First-principles data

crystal & space group & system & functional & remark & result \\
\hline
Pb4SSe2Te & I-42m & - & PET-OMat-S (machine-learned potential) & - & volume 41.5 Å³/atom \\
InIrRhTi & No. 119 & - & GGA-PBEsol & - & formation energy -0.64 eV/atom \\
CMgTi3 & No. 221 & - & WC & - & calculated band gap 0.00 eV \\
B4Nb3Ta & No. 221 & - & SG4 & - & volume 11.9 Å³/atom \\
S2Se4TiZr2 & No. 156 & at 0.5 gigapascals & r2SCAN+rVV10 & - & volume 23.2 Å³/atom \\
GaSbSe & Cm & at 4 GPa & GLLB-SC & - & calculated band gap 1.41 eV \\
Au6Cd & R-3 & - & GGA-PBEsol & - & volume 17.4 Å³/atom \\
C3Hf4Sn & No. 194 & - & DFT-LDA & - & density of states within about 0.4 eV of the Fermi level 0.242 states/eV per atom \\
In3Ga3PSb5 & Pm & +2.4% uniaxial strain along [001] & r²SCAN & - & energy relative to the unstrained cell 4.621 meV/atom; uniaxial stress, positive in tension 2.088 GPa \\
SrCo6As2 & P4/mmm & - & GGA-PBEsol & - & density 7.653 g/cm³; mean distance to the nearest neighbour 2.425 Å; lattice constant a 3.720 Å; lattice constant c 9.265 Å; mean distance from the Sr site to its 8 nearest neighbours 3.150 Å \\
MnPd6Ta & No. 123 & - & r²SCAN & - & volume 15.1 Å³/atom \\
BBe2H2KO3 & No. 155 & - & GGA-PBEsol & - & hole mass (harmonic mean over directions) 1.932 m_e \\
Co2Pt3Cu2 & R3m & - & EAM (force field) & - & shear modulus (Hill average) 54.33 GPa; Young's modulus (Hill average) 148.4 GPa; elastic constant C11 278.3 GPa; elastic constant C12 151.8 GPa; elastic constant C13 127.9 GPa; elastic constant C33 284.5 GPa \\
Cu2CdGeS2Te2 & Fmm2 & - & PET-MAD-S 1.6+D3(BJ) (machine-learned potential) & - & volume 23.5 Å³/atom \\
Al3CeIn5Pd2 & No. 8 & - & HSE & - & magnetic moment 0.09 μB/atom \\
xenon & No. 194 & at 2 gigapascals & PET-MAD-S 1.6+D3(BJ) (machine-learned potential) & - & volume 47.3 Å³/atom \\
Pd2Pt2Al & I4/mmm & +3% uniaxial strain along [100], other dimensions held & DFT-LDA & - & density of states within about 0.2 eV of the Fermi level 1.035 states/eV per atom \\
NiSiTa & No. 62 & - & r²SCAN & - & formation energy -0.71 eV/atom \\
BaCl4Sr & No. 123 & under biaxial strain of +2.4% in the (110) plane & mBJ & doubtful & electron effective mass 1.02 m_e \\
Fe5GeSi2 & No. 139 & - & GGA-PBEsol & - & magnetic moment 0.48 μB/atom \\
hcp zinc & No. 194 & - & GW (G0W0@PBEsol) & doubtful: the k-mesh, or the interpolation on it, may be too coarse & density of states within about 0.2 eV of the Fermi level 0.218 states/eV per atom; mean Fermi velocity 13.22 10⁵ m/s \\
C5H4As2O3Se2 & No. 2 & at 2 gigapascals & HSE06+D3 & - & calculated band gap 2.12 eV \\
Co2IrMo2Ru3 & No. 25 & cell parameters taken from Ta2Ru3IrCo2 & GGA-PBEsol & - & density of states within about 0.2 eV of the Fermi level 0.834 states/eV per atom \\
CrRh & Pmma & - & OFR2 & - & formation energy -0.04 eV/atom \\
As2Bi3Ga7Sb2 & No. 160 & - & PET-MAD-S 1.6 (machine-learned potential) & - & formation energy -0.16 eV/atom \\
Al5AgSeS7 & R3m & - & PET-OMat-S (machine-learned potential) & - & shear modulus (Hill average) 30.69 GPa; Young's modulus (Hill average) 81.39 GPa; elastic constant C11 134.5 GPa; elastic constant C12 60.24 GPa; elastic constant C13 42.52 GPa; elastic constant C33 142.0 GPa \\
Hf4Rh4Sb3As & P-43m & - & SevenNet-l3i5 (machine-learned potential) & - & lowest optical phonon at the zone centre (negative if imaginary) 81.49 cm⁻¹ \\
monoclinic Ba2BiO6Ta & - & -4.5% uniaxial deformation along [010] & GGA-PBEsol & doubtful & hole mass (harmonic mean over directions) 0.434 m_e \\
B2C8HgN8 & No. 164 & at 1 gigapascals & DFT-LDA & doubtful & hole mass (harmonic mean over directions) 5.178 m_e \\
HfN2Zr & No. 12 & under biaxial strain of -1% in the (001) plane & r²SCAN & - & lattice constant a 13.88 Å; lattice constant b 3.180 Å; lattice constant c 6.490 Å; density 10.62 g/cm³; mean distance to the nearest neighbour 2.230 Å; shortest distance from N to its first shell of neighbours 2.206 Å \\
Sn2HgSeTe2 & Imm2 & - & r²SCAN & - & density of states within about 0.2 eV of the Fermi level 0.381 states/eV per atom \\
Cu2GaNi3 & No. 65 & +1% uniaxial deformation along [001] & GGA-PBEsol & - & volume 11.1 Å³/atom \\